Calculated properties

| crystal | symmetry | case | theory | remark | result |
|---|---|---|---|---|---|
| Fe₄CoAl | - | thin film exposing the (110) face, ~8 Å thick, outermost Al replaced by Sn | DFT-PBEsol | - | density of states within about 0.2 eV of the Fermi level 0.898 states/eV per atom; spin polarisation near the Fermi level -33.20 %; largest spin moment on one atom 2.671 μB |
| Fe₅Pt₃PdNi (110) | P4mm, tetragonal | 3.8 Å thick film | DFT (r2SCAN) | doubtful | density of states within about 0.2 eV of the Fermi level 0.722 states/eV per atom |
| YNi₂Sb₂ | P4/nmm, tetragonal | - | DFT-PBEsol | - | density of states within about 0.2 eV of the Fermi level 0.414 states/eV per atom |
| TiNiGe₂ (100) | P4/nmm, tetragonal | 5.5 Å thick film | hybrid DFT (HSE06) | - | density of states within about 0.2 eV of the Fermi level 0.489 states/eV per atom |
| ZrCoZn (10-10) | P-62m, hexagonal | 17.6 Å thick film | MVS | - | density of states within about 0.2 eV of the Fermi level 0.810 states/eV per atom |
| CuAuSn | I4/mmm, tetragonal | - | hybrid DFT (HSE06) | - | density of states within about 0.2 eV of the Fermi level 0.251 states/eV per atom |
| Ir₃Co | - | thin film exposing the (100) face, ~8 Å thick, outermost Co replaced by Rh | DFT (r2SCAN) | - | density of states within about 0.2 eV of the Fermi level 1.220 states/eV per atom; spin polarisation near the Fermi level -10.93 %; largest spin moment on one atom 1.985 μB |
| MgAg3Zn3 | - | (0001) film, about 9 Å thick (on the ordered crystal's own axes), with Hg for the outermost Ag | DFT (r2SCAN) | - | density of states within about 0.2 eV of the Fermi level 0.317 states/eV per atom |